## Pd5Te in C2/m, #12, (110) slab, film thickness 9.2 Å
optB86b-vdW results
vacuum work function: 5.07 eV

## BiRu2Sc, film with its surfaces parallel to the (110) planes, roughly 9 Å in thickness, outermost Ru sites occupied by Os
optPBE-vdW results
vacuum work function: 4.17 eV